Computed values

Formula & Symmetry & Theory & Average volume per atom [Å³/atom] \\
\hline
Fe1 Ga1 Mn1 V1 & F-43m & PET-OMat-S (machine-learned potential) & 12.0 \\